Simulation summary

crystal, system, method, remark, result
bare m-HfO2(-111) surface, "C atom (bonded to 3 H and C) of intact adsorbed Pt(MeCp)Me3, coverage 0.76 × 10¹⁴ cm⁻²", HSE06 ΔSCF on r2SCAN+rVV10 geometries, not checked against measurements, core-level C 1s binding-energy shift (relative to C bonded to 3 H and C in gaseous Pt(MeCp)Me3) -0.46 eV
"bare, unpassivated amorphous Al2O3", "C atom (bonded to 3 H and C; one of 2 alike) of intact adsorbed ZnEt2, coverage 0.90 × 10¹⁴ cm⁻²", HSE06 ΔSCF on r2SCAN+rVV10 geometries, "not checked against measurements; one small patch, and a learned potential made the glass; at best metastable, as a reacted form is lower; a bond of the surface opens", C 1s binding energy shift vs. C bonded to 3 H and C in gas-phase DEZ -0.66 eV
α-cristobalite SiO2(101) surface with 4.9 single silanol groups per nm², "C atom (bonded to 3 C and Sr; one of 10 alike) of intact adsorbed Sr(C5Me5)2, coverage 0.61 × 10¹⁴ cm⁻²", HSE06 ΔSCF on r2SCAN+rVV10 geometries, "not checked against measurements; at best metastable, as a reacted form is lower", core-level C 1s binding-energy shift (relative to C bonded to 3 C and Sr in gaseous Sr(C5Me5)2) -0.70 eV